When CrCo4Ni in P4/mmm is calculated with DFT (r2SCAN), the minimum Co–Co interatomic distance is 2.45 Å, the minimum Cr–Cr interatomic distance is 2.46 Å and the minimum Ni–Ni interatomic distance is 2.46 Å. When orthorhombic Sb(SO4)F3 in P212121, no. 19 is calculated with r2SCAN+rVV10, the S–O nearest-neighbor distance is 1.41 Å and the Sb–F nearest-neighbor distance is 1.85 Å. When orthorhombic BaCuSb2 in Cmcm, no. 63 is calculated with r2SCAN+rVV10, the Cu–Sb nearest-neighbor distance is 2.63 Å and the Ba–Sb nearest-neighbor distance is 3.56 Å. When triclinic Te2I2Br2 in P1, no. 1 is calculated with r2SCAN+rVV10, the Te–Br nearest-neighbor distance is 2.60 Å and the Te–I nearest-neighbor distance is 2.76 Å.